Q: What does HSE06 at r2SCAN's lattice give for Al on Si's site next to interstitial Co in diamond cubic Si (space group Fd-3m) (charge 0, C3v symmetry) (remark: further local modes may be missing)?
A: The ⟨d(Al–Si)⟩ (defect Al, 4 neighbors, 64-site cell) is 2.441 Å.